## wurtzite AlN(0001) thin-film capacitor with its top and bottom Cr(110) electrodes shorted together, 8 cation planes thick, bcc Cr strained to fit the film, abrupt single-domain model
PBEsol on r²SCAN+rVV10 geometries results
remark: the same calculation in r2SCAN+rVV10 missed its lab check; includes any change in the interface's bonding
change in the interfacial barrier EC − EF on ferroelectric switching (P away from minus toward the electrode): -0.75 eV

## Mo/o-Hf0.5Zr0.5O2/Mo stack in short circuit ((001)-oriented Pca2_1 film, (110)-oriented metal), 6 cation planes thick, ordered alloy, bcc Mo strained to fit the film, abrupt single-domain model, polarization counted from cubic fluorite
PBEsol on r²SCAN+rVV10 geometries results
remark: the same calculation in r2SCAN+rVV10 missed its lab check; the film is so thin that its interfaces distort its middle; includes any change in the interface's bonding
change in the interfacial barrier EC − EF on ferroelectric switching (P away from minus toward the electrode): 0.14 eV

## shorted MIM structure with cobalt-terminated CoAl(001) plates and a (001)-oriented P4mm PbTiO3 insulator, 17 cation planes thick, ending in TiO2, CsCl-type CoAl strained to fit the film, abrupt single-domain model
r²SCAN+rVV10 results
remark: this method missed its lab check; carriers spilled into the film in r2SCAN+rVV10, so barriers and fields reflect a pinned band edge, not the interface; includes any change in the interface's bonding
change in the interfacial barrier EC − EF on ferroelectric switching (P away from minus toward the electrode): 1.23 eV
thick-film-scaled change in the interfacial barrier EC − EF on ferroelectric switching (P away from minus toward the electrode): 1.56 eV
effective interfacial screening length: 0.075 Å

## a shorted capacitor of tetragonal (P4mm) PbTiO3 (001) between Pt(001) electrodes, 17 cation planes thick, ending in TiO2, fcc Pt strained to fit the film, abrupt single-domain model
RPBE on r²SCAN+rVV10 geometries results
remark: the same calculation in r2SCAN+rVV10 missed its lab check; a band edge may be pinned at the Fermi level; includes any change in the interface's bonding
change in the interfacial barrier EC − EF on ferroelectric switching (P away from minus toward the electrode): 0.48 eV

## a shorted capacitor of wurtzite Al0.67Sc0.33N (0001) between Mo(110) electrodes, 8 cation planes thick, ordered alloy with zigzag chains of the rarer cation, bcc Mo strained to fit the film, abrupt single-domain model
RPBE on r²SCAN+rVV10 geometries results
remark: the same calculation in r2SCAN+rVV10 missed its lab check; includes any change in the interface's bonding
change in the interfacial barrier EC − EF on ferroelectric switching (P away from minus toward the electrode): -0.35 eV

## W/o-Hf0.5Zr0.5O2/W stack in short circuit ((001)-oriented Pca2_1 film, (110)-oriented metal), 8 cation planes thick, ordered alloy, bcc W strained to fit the film, abrupt single-domain model, polarization counted from cubic fluorite, with 1/2 O removed and 1/2 N added for each outermost cation at its top interface, at the bottom electrode
RPBE on r²SCAN+rVV10 geometries results
remark: the same calculation in r2SCAN+rVV10 missed its lab check; includes any change in the interface's bonding
change in the interfacial barrier EC − EF on ferroelectric switching (P away from minus toward the electrode): -0.36 eV

## FE ZrO2(111) (Pca2_1) between (111)-oriented tungsten plates with no voltage across them, 6 cation planes thick, bcc W strained to fit the film, abrupt single-domain model, polarization counted from cubic fluorite
TASK on r²SCAN+rVV10 geometries results
remark: the same calculation in r2SCAN+rVV10 missed its lab check; the electrode is strained by up to 7.2%; includes any change in the interface's bonding
change in the interfacial barrier EC − EF on ferroelectric switching (P away from minus toward the electrode): -0.17 eV

## a shorted capacitor of wurtzite AlN (0001) between VO2-ended SrVO3(001) electrodes, 8 cation planes thick, cubic perovskite SrVO3 strained to fit the film, abrupt single-domain model
PBEsol with a finer k-mesh on r²SCAN+rVV10 geometries results
remark: the same calculation in r2SCAN+rVV10 missed its lab check; an electrode reconstructed; sensitive to spin; includes any change in the interface's bonding
change in the interfacial barrier EC − EF on ferroelectric switching (P away from minus toward the electrode): 1.52 eV

## shorted thin-film capacitor of wurtzite-structured ZnO(0001) with Si-terminated NiSi2(111) as top and bottom electrodes, 8 cation planes thick, fluorite-type NiSi2 strained to fit the film, abrupt single-domain model
r²SCAN+rVV10 results
remark: this method missed its lab check; carriers spilled into the film in r2SCAN+rVV10, so barriers and fields reflect a pinned band edge, not the interface; includes any change in the interface's bonding
change in the interfacial barrier EC − EF on ferroelectric switching (P away from minus toward the electrode): -0.73 eV
thick-film-scaled change in the interfacial barrier EC − EF on ferroelectric switching (P away from minus toward the electrode): -0.70 eV
effective interfacial screening length: -0.036 Å

## shorted SrRuO3(001)/BaTiO3(001)/SrRuO3(001) MFM stack (tetragonal P4mm ferroelectric, SrO electrode termination), 17 cation planes thick, ending in TiO2, at -1% biaxial strain, cubic perovskite SrRuO3 strained to fit the film, abrupt single-domain model
spin-polarized r²SCAN+rVV10 on geometries relaxed without spin results
remark: the same calculation in r2SCAN+rVV10 missed its lab check; sensitive to spin; a band edge is near the Fermi level in r2SCAN+rVV10, so carriers may spill into the film; includes any change in the interface's bonding
change in the interfacial barrier EC − EF on ferroelectric switching (P away from minus toward the electrode): 0.93 eV

## a shorted capacitor of wurtzite Al0.67Sc0.33N (0001) between Al-ended RuAl(001) electrodes, 8 cation planes thick, ordered alloy with zigzag chains of the rarer cation, CsCl-type RuAl strained to fit the film, abrupt single-domain model
PBEsol with a finer k-mesh on r²SCAN+rVV10 geometries results
remark: the same calculation in r2SCAN+rVV10 missed its lab check; the electrode is strained by up to 5.5%; includes any change in the interface's bonding
change in the interfacial barrier EC − EF on ferroelectric switching (P away from minus toward the electrode): -0.06 eV

## a shorted capacitor of wurtzite AlN (0001) between Ir(110) electrodes, 8 cation planes thick, fcc Ir strained to fit the film, abrupt single-domain model
TASK on r²SCAN+rVV10 geometries results
remark: the same calculation in r2SCAN+rVV10 missed its lab check; includes any change in the interface's bonding
change in the interfacial barrier EC − EF on ferroelectric switching (P away from minus toward the electrode): 0.58 eV

## wurtzite AlN(0001) capacitor with Zr-terminated ZrB2(0001) electrodes under short-circuit boundary conditions, 8 cation planes thick, AlB2-type ZrB2 strained to fit the film, abrupt single-domain model
RPBE on r²SCAN+rVV10 geometries results
remark: the same calculation in r2SCAN+rVV10 missed its lab check; includes any change in the interface's bonding
change in the interfacial barrier EC − EF on ferroelectric switching (P away from minus toward the electrode): -2.06 eV

## a shorted capacitor of wurtzite AlN (0001) between Rh(110) electrodes, 8 cation planes thick, fcc Rh strained to fit the film, abrupt single-domain model
RPBE on r²SCAN+rVV10 geometries results
remark: the same calculation in r2SCAN+rVV10 missed its lab check; includes any change in the interface's bonding
change in the interfacial barrier EC − EF on ferroelectric switching (P away from minus toward the electrode): 0.96 eV

## a shorted capacitor of tetragonal (P4mm) KNbO3 (001) between IrO2-ended SrIrO3(001) electrodes, 17 cation planes thick, ending in KO, cubic perovskite SrIrO3 strained to fit the film, abrupt single-domain model
PBEsol on r²SCAN+rVV10 geometries results
remark: the same calculation in r2SCAN+rVV10 missed its lab check; sensitive to spin; a band edge may be pinned at the Fermi level; includes any change in the interface's bonding
change in the interfacial barrier EC − EF on ferroelectric switching (P away from minus toward the electrode): 0.84 eV

## a shorted capacitor of wurtzite Al0.67Sc0.33N (0001) between Ti-ended TiN(111) electrodes, 8 cation planes thick, ordered alloy with zigzag chains of the rarer cation, rock-salt TiN strained to fit the film, abrupt single-domain model, with 2/3 N added for each outermost cation at its top interface, at the bottom electrode
TASK on r²SCAN+rVV10 geometries results
remark: the same calculation in r2SCAN+rVV10 missed its lab check; the electrode is strained by up to 5.6%; an electrode reconstructed; includes any change in the interface's bonding
change in the interfacial barrier EC − EF on ferroelectric switching (P away from minus toward the electrode): -1.21 eV

## shorted BaTiO3-based FeCAP (P4mm phase, (001) orientation) with Pt(001) electrodes, 21 cation planes thick, ending in TiO2, fcc Pt strained to fit the film, abrupt single-domain model
TASK on r²SCAN+rVV10 geometries results
remark: the same calculation in r2SCAN+rVV10 missed its lab check; carriers spilled into the film in r2SCAN+rVV10, so barriers and fields reflect a pinned band edge, not the interface; includes any change in the interface's bonding
change in the interfacial barrier EC − EF on ferroelectric switching (P away from minus toward the electrode): 0.75 eV

## shorted SrMoO3(001)/PbZr0.5Ti0.5O3(001)/SrMoO3(001) MFM stack (tetragonal P4mm ferroelectric, MoO2 electrode termination), 17 cation planes thick, ending in PbO, ordered alloy, cubic perovskite SrMoO3 strained to fit the film, abrupt single-domain model
spin-polarized r²SCAN+rVV10 on geometries relaxed without spin results
remark: the same calculation in r2SCAN+rVV10 missed its lab check; sensitive to spin; carriers spilled into the film in r2SCAN+rVV10, so barriers and fields reflect a pinned band edge, not the interface; includes any change in the interface's bonding
change in the interfacial barrier EC − EF on ferroelectric switching (P away from minus toward the electrode): 1.41 eV

## shorted SrRuO3(001)/PbTiO3(001)/SrRuO3(001) MFM stack (tetragonal P4mm ferroelectric, RuO2 electrode termination), 25 cation planes thick, ending in PbO, cubic perovskite SrRuO3 strained to fit the film, abrupt single-domain model
TASK on r²SCAN+rVV10 geometries results
remark: the same calculation in r2SCAN+rVV10 missed its lab check; carriers spilled into the film in r2SCAN+rVV10, so barriers and fields reflect a pinned band edge, not the interface; includes any change in the interface's bonding
change in the interfacial barrier EC − EF on ferroelectric switching (P away from minus toward the electrode): 1.60 eV

## Ru/o-Hf0.5Zr0.5O2/Ru stack in short circuit ((111)-oriented Pca2_1 film, (0001)-oriented metal), 6 cation planes thick, ordered alloy, hcp Ru strained to fit the film, abrupt single-domain model, polarization counted from cubic fluorite, with Y in place of all the outermost cations and 1/2 O removed for each outermost cation at its top interface, at the top electrode
RPBE on r²SCAN+rVV10 geometries results
remark: the same calculation in r2SCAN+rVV10 missed its lab check; includes any change in the interface's bonding
change in the interfacial barrier EC − EF on ferroelectric switching (P away from minus toward the electrode): 0.44 eV

## shorted PbTiO3-based FeCAP (P4mm phase, (001) orientation) with Cr(001) electrodes, 17 cation planes thick, ending in PbO, bcc Cr strained to fit the film, abrupt single-domain model
RPBE on r²SCAN+rVV10 geometries results
remark: the same calculation in r2SCAN+rVV10 missed its lab check; carriers spilled into the film in r2SCAN+rVV10, so barriers and fields reflect a pinned band edge, not the interface; includes any change in the interface's bonding
change in the interfacial barrier EC − EF on ferroelectric switching (P away from minus toward the electrode): -0.15 eV

## a shorted capacitor of wurtzite GaN (0001) between W-ended WN(0001) electrodes, 8 cation planes thick, NiAs-type WN strained to fit the film, single domain
RPBE on r²SCAN+rVV10 geometries results
remark: the same calculation in r2SCAN+rVV10 missed its lab check; an interface reacted; carriers spilled into the film in r2SCAN+rVV10, so barriers and fields reflect a pinned band edge, not the interface; includes any change in the interface's bonding
change in the interfacial barrier EC − EF on ferroelectric switching (P away from minus toward the electrode): -0.56 eV

## polar orthorhombic ZrO2(001) thin film (space group Pca2_1) with silicon-terminated NiSi2(001) top and bottom electrodes shorted together, 8 cation planes thick, fluorite-type NiSi2 strained to fit the film, abrupt single-domain model, polarization counted from cubic fluorite
RPBE on r²SCAN+rVV10 geometries results
remark: the same calculation in r2SCAN+rVV10 missed its lab check; the electrode is strained by up to 5.8%; an electrode reconstructed; includes any change in the interface's bonding
change in the interfacial barrier EC − EF on ferroelectric switching (P away from minus toward the electrode): 0.09 eV

## a shorted capacitor of wurtzite Al0.67Sc0.33N (0001) between Al(111) electrodes, 8 cation planes thick, ordered alloy with zigzag chains of the rarer cation, fcc Al strained to fit the film, abrupt single-domain model
TASK on r²SCAN+rVV10 geometries results
remark: the same calculation in r2SCAN+rVV10 missed its lab check; an electrode reconstructed; includes any change in the interface's bonding
change in the interfacial barrier EC − EF on ferroelectric switching (P away from minus toward the electrode): -0.20 eV

## shorted LaNiO3(001)/BaTiO3(001)/LaNiO3(001) MFM stack (tetragonal P4mm ferroelectric, NiO2 electrode termination), 17 cation planes thick, ending in BaO, cubic perovskite LaNiO3 strained to fit the film, abrupt single-domain model
PBEsol on r²SCAN+rVV10 geometries results
remark: the same calculation in r2SCAN+rVV10 missed its lab check; sensitive to spin; a band edge is near the Fermi level in r2SCAN+rVV10, so carriers may spill into the film; includes any change in the interface's bonding
change in the interfacial barrier EC − EF on ferroelectric switching (P away from minus toward the electrode): 0.52 eV

## short-circuited Re/wz-AlN/Re heterostructure with all layers (0001)-oriented, 8 cation planes thick, hcp Re strained to fit the film, abrupt single-domain model
PBEsol with a finer k-mesh on r²SCAN+rVV10 geometries results
remark: the same calculation in r2SCAN+rVV10 missed its lab check; includes any change in the interface's bonding
change in the interfacial barrier EC − EF on ferroelectric switching (P away from minus toward the electrode): -0.29 eV

## a shorted capacitor of polar (Pca21) ZrO2 (001) between Ag(111) electrodes, 8 cation planes thick, fcc Ag strained to fit the film, abrupt single-domain model, polarization counted from cubic fluorite
TASK on r²SCAN+rVV10 geometries results
remark: the same calculation in r2SCAN+rVV10 missed its lab check; the electrode is strained by up to 5.3%; includes any change in the interface's bonding
change in the interfacial barrier EC − EF on ferroelectric switching (P away from minus toward the electrode): 0.06 eV

## metal–ferroelectric–metal stack (P4mm BaTiO3 (001) film, TiC (001) electrodes, short-circuited), 17 cation planes thick, ending in TiO2, rock-salt TiC strained to fit the film, abrupt single-domain model
LDA on r²SCAN+rVV10 geometries results
remark: the same calculation in r2SCAN+rVV10 missed its lab check; the electrode is strained by up to 8.2%; carriers spilled into the film in r2SCAN+rVV10, so barriers and fields reflect a pinned band edge, not the interface; includes any change in the interface's bonding
change in the interfacial barrier EC − EF on ferroelectric switching (P away from minus toward the electrode): 0.70 eV

## shorted LaNiO3(001)/KNbO3(001)/LaNiO3(001) MFM stack (tetragonal P4mm ferroelectric, LaO electrode termination), 17 cation planes thick, ending in NbO2, cubic perovskite LaNiO3 strained to fit the film, abrupt single-domain model
spin-polarized r²SCAN+rVV10 on geometries relaxed without spin results
remark: the same calculation in r2SCAN+rVV10 missed its lab check; sensitive to the k-mesh; carriers spilled into the film in r2SCAN+rVV10, so barriers and fields reflect a pinned band edge, not the interface; rough, as the potential in the film isn't linear; includes any change in the interface's bonding
change in the interfacial barrier EC − EF on ferroelectric switching (P away from minus toward the electrode): 0.02 eV

## polar Pca2_1 HfO2(001) slab between the Ta faces of two TaN(111) electrodes shorted together, 8 cation planes thick, rock-salt TaN strained to fit the film, abrupt single-domain model, polarization counted from cubic fluorite
RPBE on r²SCAN+rVV10 geometries results
remark: the same calculation in r2SCAN+rVV10 missed its lab check; an electrode reconstructed; includes any change in the interface's bonding
change in the interfacial barrier EC − EF on ferroelectric switching (P away from minus toward the electrode): -0.63 eV

## polar orthorhombic Hf0.5Zr0.5O2(111) thin film (space group Pca2_1) with vanadium-terminated VN(111) top and bottom electrodes shorted together, 6 cation planes thick, ordered alloy, rock-salt VN strained to fit the film, abrupt single-domain model, polarization counted from cubic fluorite
spin-polarized r²SCAN+rVV10 on geometries relaxed without spin results
remark: the same calculation in r2SCAN+rVV10 missed its lab check; the electrode is strained by up to 6.9%; an electrode reconstructed; includes any change in the interface's bonding
change in the interfacial barrier EC − EF on ferroelectric switching (P away from minus toward the electrode): 0.06 eV

## wurtzite Al0.75Sc0.25N(0001) thin-film capacitor with its top and bottom Cu(111) electrodes shorted together, 8 cation planes thick, ordered alloy with zigzag chains of the rarer cation, fcc Cu strained to fit the film, abrupt single-domain model
PBEsol on r²SCAN+rVV10 geometries results
remark: the same calculation in r2SCAN+rVV10 missed its lab check; includes any change in the interface's bonding
change in the interfacial barrier EC − EF on ferroelectric switching (P away from minus toward the electrode): -0.06 eV